Simulation summary

We ran PBEsol on disorder due to antisite defects in tetragonal MoSi2 in I4/mmm (degree of long-range order η = 0.90, 1 for perfect order, 0 for a random alloy) and found that its minimum Mo–Mo nearest-neighbor distance is 2.44 angstrom, its smallest separation between any molybdenum atom and its nearest silicon neighbour is 2.37 angstrom and its minimum Si–Si nearest-neighbor distance is 2.34 angstrom.